{"formula": "Ge₃As₂P", "sg": "C2/m, #12", "xc": "hybrid DFT (HSE06)", "computed smallest direct gap [eV]": 1.11, "computed band gap in the presence of spin-orbit coupling [eV]": 0.99}
{"formula": "CsK2Sb", "sg": "Fm-3m", "expt.": "band gap = 1.0 eV (cubic, p-type photocathode), band gap = 1.0 eV", "xc": "GW (G0W0@r²SCAN)", "computed smallest direct gap [eV]": 2.23, "quasi-particle pole strength at the valence band top": 0.75, "quasiparticle renormalization factor Z at the CBM": 0.79, "computed band gap in the presence of spin-orbit coupling [eV]": 2.07, "computed minimum direct band gap with spin-orbit coupling [eV]": 2.07}
{"formula": "IrAt₃", "sg": "C2/m, #12", "xc": "hybrid DFT (HSE06)", "computed smallest direct gap [eV]": 1.94, "computed band gap in the presence of spin-orbit coupling [eV]": 0.67, "computed minimum direct band gap with spin-orbit coupling [eV]": 0.95}
{"formula": "HgMnF₆", "sg": "R3̄, #148", "xc": "r²SCAN+U", "computed smallest direct gap [eV]": 2.94, "computed band gap in the presence of spin-orbit coupling [eV]": 2.84}
{"formula": "RbCaAsO4", "sg": "Cmcm", "xc": "hybrid DFT (HSE06)", "computed smallest direct gap [eV]": 5.56, "computed band gap in the presence of spin-orbit coupling [eV]": 5.56}
{"formula": "Na₂BeSnCl₆", "sg": "R3, #146", "xc": "hybrid DFT (HSE06)", "computed smallest direct gap [eV]": 4.96, "computed band gap in the presence of spin-orbit coupling [eV]": 4.86, "computed minimum direct band gap with spin-orbit coupling [eV]": 4.91}
{"formula": "RbSr₂BiO₅", "sg": "Immm, #71", "xc": "hybrid DFT (HSE06)", "computed smallest direct gap [eV]": 2.88, "computed band gap in the presence of spin-orbit coupling [eV]": 2.84, "computed minimum direct band gap with spin-orbit coupling [eV]": 2.92}
{"formula": "CsLuSe2", "sg": "P63/mmc", "xc": "hybrid DFT (HSE06)", "computed smallest direct gap [eV]": 3.36, "computed band gap in the presence of spin-orbit coupling [eV]": 2.46, "computed minimum direct band gap with spin-orbit coupling [eV]": 3.18}
{"formula": "CaRu(PO₄)₂", "sg": "C2/m, #12", "xc": "hybrid DFT (HSE06)", "computed smallest direct gap [eV]": 2.49}
{"formula": "C₆H₈BaO₁₀S₂", "sg": "P1̄, #2", "xc": "hybrid DFT (HSE06)", "computed smallest direct gap [eV]": 4.38, "computed band gap in the presence of spin-orbit coupling [eV]": 4.33}
{"formula": "KNiPaO₄", "sg": "Imma, #74", "xc": "hybrid DFT (HSE06)", "computed smallest direct gap [eV]": 4.58, "computed band gap in the presence of spin-orbit coupling [eV]": 4.32}
{"formula": "Ba₃CoMn₂O₉", "sg": "C2/m, #12", "xc": "r²SCAN+U", "computed smallest direct gap [eV]": 1.58}
{"formula": "ZnMn₃(P₂O₇)₂", "sg": "P2₁/c, #14", "xc": "hybrid DFT (HSE06)", "computed smallest direct gap [eV]": 4.51}
{"formula": "Cs₂S₂", "sg": "P4₁2₁2, #92", "xc": "hybrid DFT (HSE06)", "computed smallest direct gap [eV]": 3.21, "computed band gap in the presence of spin-orbit coupling [eV]": 3.15}
{"formula": "K₂Li₂ZrSe₄", "sg": "C2/m, #12", "xc": "hybrid DFT (HSE06)", "computed smallest direct gap [eV]": 1.67, "computed band gap in the presence of spin-orbit coupling [eV]": 1.59}
{"formula": "ordered Cs₀.₅K₀.₅C₂N₃", "sg": "C2/c, #15", "xc": "hybrid DFT (HSE06)", "computed smallest direct gap [eV]": 5.62, "computed band gap in the presence of spin-orbit coupling [eV]": 5.62}
{"formula": "K₃YIr₂O₉", "sg": "P6₃/mmc, #194", "xc": "hybrid DFT (HSE06)", "computed smallest direct gap [eV]": 2.01}
{"formula": "SmBi₃S₆", "sg": "P2₁/m, #11", "xc": "hybrid DFT (HSE06)", "remark": "4f levels left out", "computed smallest direct gap [eV]": 2.00}
{"formula": "Cs₂UBr₅Cl", "sg": "I4mm, #107", "xc": "hybrid DFT (HSE06)", "computed smallest direct gap [eV]": 3.12}
{"formula": "BaFeH₂P₃O₁₁", "sg": "P1, #1", "xc": "hybrid DFT (HSE06)", "computed smallest direct gap [eV]": 3.96}
{"formula": "chalcopyrite CuAlS₂", "expt.": "band gap = 3.5 eV (chalcopyrite, direct), band gap = 3.49 eV (chalcopyrite)", "xc": "hybrid DFT (HSE06)", "computed smallest direct gap [eV]": 3.16, "computed band gap in the presence of spin-orbit coupling [eV]": 3.15}
{"formula": "C6H4BCl3N2Se", "sg": "C2/m", "xc": "hybrid DFT (HSE06)", "computed smallest direct gap [eV]": 2.37, "computed band gap in the presence of spin-orbit coupling [eV]": 2.32}
{"formula": "PmPuBr₅", "sg": "P2₁/m, #11", "xc": "hybrid DFT (HSE06)", "remark": "4f levels left out", "computed smallest direct gap [eV]": 0.61}
{"formula": "Li₂NbBr₆", "sg": "R3̄, #148", "xc": "hybrid DFT (HSE06)", "computed smallest direct gap [eV]": 1.32}
{"formula": "C6H9Cl3O3", "sg": "P21", "xc": "hybrid DFT (HSE06)", "computed smallest direct gap [eV]": 6.28, "computed band gap in the presence of spin-orbit coupling [eV]": 6.23}
{"formula": "CeBi3S6", "sg": "P21/m", "xc": "hybrid DFT (HSE06)", "computed smallest direct gap [eV]": 2.05}
{"formula": "Ba₂SrHf₂O₇", "sg": "I4/mmm, #139", "xc": "hybrid DFT (HSE06)", "computed smallest direct gap [eV]": 5.32, "computed band gap in the presence of spin-orbit coupling [eV]": 5.17, "computed minimum direct band gap with spin-orbit coupling [eV]": 5.27}
{"formula": "YScO2Te", "sg": "P21/m", "xc": "DFT (r2SCAN)", "computed smallest direct gap [eV]": 2.39, "computed band gap in the presence of spin-orbit coupling [eV]": 1.54}
{"formula": "In₂Te₃", "sg": "C2/m, #12", "expt.": "In2Te3 (F-43m): smallest direct gap = 1.14 eV (298 K), band gap = 1.0 eV (298 K)", "xc": "hybrid DFT (HSE06)", "computed smallest direct gap [eV]": 0.27, "computed band gap in the presence of spin-orbit coupling [eV]": 0.09, "computed minimum direct band gap with spin-orbit coupling [eV]": 0.18}
{"formula": "Sr₂RhH₇", "sg": "C2/c, #15", "xc": "hybrid DFT (HSE06)", "computed smallest direct gap [eV]": 3.69, "computed band gap in the presence of spin-orbit coupling [eV]": 3.69}
{"formula": "YBiFe₂O₆", "sg": "R3, #146", "xc": "hybrid DFT (HSE06)", "computed smallest direct gap [eV]": 3.27, "computed band gap in the presence of spin-orbit coupling [eV]": 3.00}
{"formula": "NdGaGe₂O₇", "sg": "P2₁/c, #14", "xc": "hybrid DFT (HSE06)", "remark": "4f levels left out", "computed smallest direct gap [eV]": 5.12}